compound; symmetry; method; energy lowering from the most stable collinear to a non-collinear spin structure [meV per magnetic atom]; frozen-geometry noncollinear (NCL) energy gain [meV per magnetic atom]; noncoplanar stabilization energy relative to the most stable coplanar or collinear spin configuration [meV per magnetic atom]; energy gain ΔE of the lowest spin order identified, collinear or noncollinear, vs. the candidate's own order [meV per magnetic atom]; angle between the nearest non-collinear spins [°]; net moment per magnetic atom from an unconstrained noncollinear calculation [μ_B]
Mn₃CdN; Pm3̄m, #221; LDA; 18.6; 20.8; 0.0; 81.1; 120; 0.00